With DFT-r2SCAN, we obtain for cubic Laves phase Ni2Hf a formation enthalpy of -0.46 eV per atom.
Calculations on cesium barium platinum arsenide (CsBaPt2As2) (P-6m2) with DFT-r2SCAN yield a volume of 28.2 Å³ per atom.